DFT results

crystal  system  method  remark  result
EtCp* → cyclo[C(CHCH3)CHCHCHCH]* + H* on Ru(10-11)  -  RPBE//rev-vdW-DF2  not checked against measurements  reaction energy relative to isolated adsorbed species, without coadsorbate interactions -0.52 eV
amorphous InGaZnO_x (In/Ga/Zn molar ratio 1/4/1)  O atom (neighbours Ga at 1.82 Å (which has 4 O), Ga at 1.85 Å (4 O), Zn at 2.05 Å (5 O); 2.32 Å from the defect) at interstitial H (charge 0; as H on metal; nearest metals Zn at 1.7 Å, Ga at 2.1 Å, Ga at 2.6 Å, Ga at 2.7 Å and Ga at 3.1 Å)  HSE06 on r2SCAN geometries  a learned potential made the glass; this form is never the stable one in HSE06  integrated s spin density within the atom's PAW sphere 0.005 electrons; p-orbital spin population in the atom's PAW sphere 0.077 electrons